{"compound": "BaSc2SnO6", "space_group": "R32", "method": "rigid-ion Morse (force field)", "remark": "without LO-TO splitting", "top zone-centre optical mode [cm-1]": 847}
{"compound": "GaSb", "system": "two-dimensional crystal", "method": "LDA+SOC", "work function Φ [eV]": 4.51}
{"compound": "InScAl2O6", "space_group": "P21/c", "method": "GGA-PBE", "In-site bond length averaged over the 4 nearest neighbours [Å]": 2.130}
{"compound": "LiBiO2", "space_group": "R-3m", "method": "SevenNet-l3i5 (machine-learned potential)", "remark": "without LO-TO splitting", "top zone-centre optical mode [cm-1]": 439}